DFT results

Formula, Symmetry, Theory, Volume [Å³/atom]
Li3AgBr3I, Cm, HSE06, 28.2
Ca-Zn-Ag-In compound CaZnAgIn, #216, HSE06, 21.4